Computed values

[GGA-PBEsol] TiNbCu2 [Pmmm]: formation energy = 0.0 eV atom⁻¹
[GGA-PBEsol] TaHfCN [P3m1]: formation energy = -1.2 eV atom⁻¹
[GGA-PBE] TiWHfC [P-6m2] (remark: doubtful: it includes the strain energy of another functional's geometry): formation energy = -0.3 eV atom⁻¹
[r²SCAN] PbMg3Se4 [Pm-3m] (remark: doubtful: it includes the strain energy of another functional's geometry): formation energy = -1.1 eV atom⁻¹